Simulation summary

With LDA, we obtain for rock salt InTe (at 1.5 GPa) a density of states within about 0.2 eV of the Fermi energy of 0.417 states/eV per atom and a ⟨vF⟩ of 11.10 10⁵ m/s. Calculations on AuCu2Li in I-4m2 (+2.4% biaxial strain in the (110) plane, other dimensions held) with LAK yield a density of states within about 0.2 eV of the Fermi energy of 0.258 states/eV per atom and a ⟨vF⟩ of 10.23 10⁵ m/s. With rev-vdW-DF2, we obtain for trigonal HfZrSnTe₆ in #156 (+1.6% biaxial strain in the (11-20) plane) a density of states within about 0.2 eV of the Fermi energy of 0.340 states/eV per atom, a total energy per atom referenced to zero strain of 2.454 meV/atom and an average in-plane stress (σxx + σyy)/2 (tensile > 0) of 0.789 GPa. With PBEsol+SOC, we obtain for tetragonal Ni₂FeGaN in #123 a density of states within about 0.2 eV of the Fermi energy of 0.332 states/eV per atom, a largest atomic spin magnetic moment of 1.915 Bohr magnetons and a maximum absolute local orbital moment of 0.041 Bohr magnetons.